[r2SCAN+rVV10] monoclinic GdTlSiSe4 (P2_1), 155Gd Mössbauer spectrum: δ(Gd) relative to the SmPd3 source = 0.57 mm/s, nuclear quadrupole coupling constant of gadolinium = -3.04 mm/s, Vzz at the Gd nucleus = -6.91 ×10²¹ V/m², (Vxx − Vyy)/Vzz at the Gd site = 0.78
[r2SCAN] GdAg2InO4 (P-3m1), 155Gd Mössbauer spectrum: δ(Gd) relative to the SmPd3 source = 0.47 mm/s, nuclear quadrupole coupling constant of gadolinium = 7.18 mm/s, Vzz at the Gd nucleus = 16.3 ×10²¹ V/m², (Vxx − Vyy)/Vzz at the Gd site = 0.00
[r2SCAN+rVV10] orthorhombic ZnGdFrTe3 (Cmcm), 155Gd Mössbauer spectrum: δ(Gd) relative to the SmPd3 source = 0.54 mm/s, nuclear quadrupole coupling constant of gadolinium = 2.23 mm/s, Vzz at the Gd nucleus = 5.07 ×10²¹ V/m², (Vxx − Vyy)/Vzz at the Gd site = 0.23
[r2SCAN] monoclinic gadolinium oxide hydroxide (P2_1/m), 155Gd Mössbauer spectrum: δ(Gd) relative to the SmPd3 source = 0.52 mm/s, nuclear quadrupole coupling constant of gadolinium = -1.59 mm/s, Vzz at the Gd nucleus = -3.60 ×10²¹ V/m², (Vxx − Vyy)/Vzz at the Gd site = 0.11
[r2SCAN] hexagonal In2Pd4GdCa (P-6m2), 155Gd Mössbauer spectrum: δ(Gd) relative to the SmPd3 source = 0.27 mm/s, nuclear quadrupole coupling constant of gadolinium = -4.00 mm/s, Vzz at the Gd nucleus = -9.09 ×10²¹ V/m², (Vxx − Vyy)/Vzz at the Gd site = 0.02
[r2SCAN] GdCu5 (F-43m), 155Gd Mössbauer spectrum: δ(Gd) relative to the SmPd3 source = 0.21 mm/s, nuclear quadrupole coupling constant of gadolinium = -0.07 mm/s, Vzz at the Gd nucleus = -0.16 ×10²¹ V/m², (Vxx − Vyy)/Vzz at the Gd site = 0.00
[r2SCAN] monoclinic Gd2SrF8 (C2/m), 155Gd Mössbauer spectrum: δ(Gd) relative to the SmPd3 source = 0.60 mm/s, nuclear quadrupole coupling constant of gadolinium = 4.92 mm/s, Vzz at the Gd nucleus = 11.2 ×10²¹ V/m², (Vxx − Vyy)/Vzz at the Gd site = 0.12
[r2SCAN] Rb5GdCr4O16 (P2/m), 155Gd Mössbauer spectrum: δ(Gd) relative to the SmPd3 source = 0.57 mm/s, nuclear quadrupole coupling constant of gadolinium = -9.66 mm/s, Vzz at the Gd nucleus = -22.0 ×10²¹ V/m², (Vxx − Vyy)/Vzz at the Gd site = 0.18
[r2SCAN+rVV10] Rb3GdI6 (C2), 155Gd Mössbauer spectrum: δ(Gd) relative to the SmPd3 source = 0.54 mm/s, nuclear quadrupole coupling constant of gadolinium = 0.68 mm/s, Vzz at the Gd nucleus = 1.54 ×10²¹ V/m², (Vxx − Vyy)/Vzz at the Gd site = 0.99
[r2SCAN+rVV10] GdPoI (Pmmn), 155Gd Mössbauer spectrum: δ(Gd) relative to the SmPd3 source = 0.55 mm/s, nuclear quadrupole coupling constant of gadolinium = 2.10 mm/s, Vzz at the Gd nucleus = 4.77 ×10²¹ V/m², (Vxx − Vyy)/Vzz at the Gd site = 0.05
[r2SCAN+rVV10] orthorhombic UGdTe6 (Amm2), 155Gd Mössbauer spectrum: δ(Gd) relative to the SmPd3 source = 0.66 mm/s
[r2SCAN] trigonal GdNa2F6 (P321), 155Gd Mössbauer spectrum: δ(Gd) relative to the SmPd3 source = 0.56 mm/s, nuclear quadrupole coupling constant of gadolinium = -1.05 mm/s, Vzz at the Gd nucleus = -2.39 ×10²¹ V/m², (Vxx − Vyy)/Vzz at the Gd site = 0.00
[r2SCAN] trigonal FeGdTeO6 (P-31c), 155Gd Mössbauer spectrum: δ(Gd) relative to the SmPd3 source = 0.55 mm/s, nuclear quadrupole coupling constant of gadolinium = -2.70 mm/s, Vzz at the Gd nucleus = -6.12 ×10²¹ V/m², (Vxx − Vyy)/Vzz at the Gd site = 0.00
[r2SCAN] rhombohedral Ir3GdRa4O12 (R-3m), 155Gd Mössbauer spectrum: δ(Gd) relative to the SmPd3 source = 0.50 mm/s, nuclear quadrupole coupling constant of gadolinium = 0.91 mm/s, Vzz at the Gd nucleus = 2.08 ×10²¹ V/m², (Vxx − Vyy)/Vzz at the Gd site = 0.01
[r2SCAN+rVV10] tetragonal Bi2Gd2Cs2S (I4/mmm), 155Gd Mössbauer spectrum: δ(Gd) relative to the SmPd3 source = 0.50 mm/s, nuclear quadrupole coupling constant of gadolinium = 7.06 mm/s, Vzz at the Gd nucleus = 16.0 ×10²¹ V/m², (Vxx − Vyy)/Vzz at the Gd site = 0.98
[r2SCAN] delta-UGd6O12, 155Gd Mössbauer spectrum: δ(Gd) relative to the SmPd3 source = 0.53 mm/s, nuclear quadrupole coupling constant of gadolinium = -9.16 mm/s, Vzz at the Gd nucleus = -20.8 ×10²¹ V/m², (Vxx − Vyy)/Vzz at the Gd site = 0.36
[r2SCAN] orthorhombic Ga9Co3Gd2 (Cmcm), 155Gd Mössbauer spectrum: δ(Gd) relative to the SmPd3 source = 0.55 mm/s, nuclear quadrupole coupling constant of gadolinium = 0.20 mm/s, Vzz at the Gd nucleus = 0.46 ×10²¹ V/m², (Vxx − Vyy)/Vzz at the Gd site = 0.40
[r2SCAN] tetragonal FeNiGdBaO5 (P4mm), 155Gd Mössbauer spectrum: δ(Gd) relative to the SmPd3 source = 0.55 mm/s, nuclear quadrupole coupling constant of gadolinium = -0.75 mm/s, Vzz at the Gd nucleus = -1.70 ×10²¹ V/m², (Vxx − Vyy)/Vzz at the Gd site = 0.03
[r2SCAN] hexagonal AgGdO2 (P6_3/mmc), 155Gd Mössbauer spectrum: δ(Gd) relative to the SmPd3 source = 0.53 mm/s, nuclear quadrupole coupling constant of gadolinium = 10.79 mm/s, Vzz at the Gd nucleus = 24.5 ×10²¹ V/m², (Vxx − Vyy)/Vzz at the Gd site = 0.00
[r2SCAN] orthorhombic CuGd2RbS4 (Cmcm), 155Gd Mössbauer spectrum: δ(Gd) relative to the SmPd3 source = 0.55 mm/s, nuclear quadrupole coupling constant of gadolinium = 1.07 mm/s, Vzz at the Gd nucleus = 2.43 ×10²¹ V/m², (Vxx − Vyy)/Vzz at the Gd site = 0.02
[r2SCAN+rVV10] monoclinic GdK3I6 (C2), 155Gd Mössbauer spectrum: δ(Gd) relative to the SmPd3 source = 0.54 mm/s, nuclear quadrupole coupling constant of gadolinium = 0.67 mm/s, Vzz at the Gd nucleus = 1.53 ×10²¹ V/m², (Vxx − Vyy)/Vzz at the Gd site = 0.99
[r2SCAN] Gd2H4Se (R-3m), 155Gd Mössbauer spectrum: δ(Gd) relative to the SmPd3 source = 0.57 mm/s, nuclear quadrupole coupling constant of gadolinium = 3.04 mm/s, Vzz at the Gd nucleus = 6.92 ×10²¹ V/m², (Vxx − Vyy)/Vzz at the Gd site = 0.02
[r2SCAN] orthorhombic YGdO3 (Pnma), 155Gd Mössbauer spectrum: δ(Gd) relative to the SmPd3 source = 0.52 mm/s, nuclear quadrupole coupling constant of gadolinium = -10.14 mm/s, Vzz at the Gd nucleus = -23.0 ×10²¹ V/m², (Vxx − Vyy)/Vzz at the Gd site = 0.81
[r2SCAN+rVV10] Gd2Sc2BI5 (C2/m), 155Gd Mössbauer spectrum: δ(Gd) relative to the SmPd3 source = 0.44 mm/s, nuclear quadrupole coupling constant of gadolinium = 4.99 mm/s, Vzz at the Gd nucleus = 11.3 ×10²¹ V/m², (Vxx − Vyy)/Vzz at the Gd site = 0.63